DFT results

Within PBEsol+DMFT, Pd7InAu4 (P-43m) is found to have a calculated band gap of 0.00 eV.

Within rSCAN, AgKSiF6 (P312) (using the RbAgSiF6 cell parameters) is found to have a calculated smallest direct gap of 3.843 eV.

Within HSE06, PdRh (P4/mmm) is found to have a calculated band gap of 0.00 eV.

Within PBEsol+DMFT, manganese aluminum (Pm-3m) ((110) plane strained biaxially by +1.6%, remaining dimensions unchanged) is found to have a largest lasting moment of a d shell in the paramagnet of 2.657 μB and a largest instantaneous moment of a d shell of 3.027 μB.

Within TPSS, IrAgK2H6 (P-3m1) is found to have an energy of formation of -0.22 eV per atom.

Within optB88-vdW, Ti3Co2Ir3 (P-62m) (-3.6% uniaxial strain along [0001], other dimensions held) is found to have a density of states within about 0.2 eV of the Fermi level of 0.944 states/eV per atom.

ZrSi3C4 (Amm2) was studied in PBEsol, where its energy of formation equals -0.01 eV per atom.

Ba3SiO (Imma) was studied in PBEsol, where its shear modulus (Hill average) equals 16.99 GPa, its Young's modulus (Hill average) equals 44.96 GPa, its Poisson's ratio (Hill average) equals 0.323, its longitudinal speed of sound in a polycrystal equals 3.558 km/s, its transverse speed of sound in a polycrystal equals 1.820 km/s and its elastic Debye temperature equals 196.4 K.